According to optB86b-vdW, a (001) film of CuZr2 (about 11 Å thick, with Ti for the outermost Zr) has a net magnetization of 0.54 μB per atom.
According to r2SCAN meta-GGA, the (110) surface plane of FeCo2Pt [Pmmm] (4.2 Å thick film) has a net magnetization of 1.85 μB per atom.
According to DFT (PBEsol), a (111)-oriented slab of Ni3Ga (~8 Å thick) (remark: doubtful) has a net magnetization of 0.19 μB per atom.
According to DFT (PBE), the (110) surface plane of L10 CoPt (7.5 Å thick film) has a net magnetization of 1.16 μB per atom.
At the BLYP level, a (001)-oriented slab of FeCoNi (roughly 12 angstroms thick, using the ordered phase's crystallographic axes, outermost iron atoms replaced by palladium) shows a net magnetization of 1.31 μB per atom.
At the PBE+rVV10L level, ilmenite cobalt metatitanate shows a net magnetization of 0.60 μB per atom.
At the DFT-LDA level, the (100) surface plane of NaMnSb [P4/nmm] (10.8 Å thick film) (remark: not the ground state) shows a net magnetization of 1.18 μB per atom.
At the WC level, manganese disulphide (MnS2) [Pa-3] shows a net magnetization of 0.34 μB per atom.
According to r2SCAN meta-GGA, the (110) surface plane of Al2MnCu [P4/mmm] (5.9 Å thick film) has a net magnetization of 0.77 μB per atom.
According to DFT (PBE), the (001) surface of NiFe [Cccm] (3.7 Å film) has a net magnetization of 1.80 μB per atom.
At the DFT (PBE) level, LiVF4 [I41/a] shows a net magnetization of 0.33 μB per atom.
At the DFT (PBEsol) level, Cr2TaNbO8 [Imm2] shows a net magnetization of 0.50 μB per atom.